Computed values

cubic yttrium oxide, Mg-on-Y substitution, site 24d at 0.28 0 0.25 / r2SCAN with HSE06 band edges (remark: further charges may be stable) / trap level Et − Ev (0/-1) 1.34 eV / trap depth Ec − Et (0/-1) 4.32 eV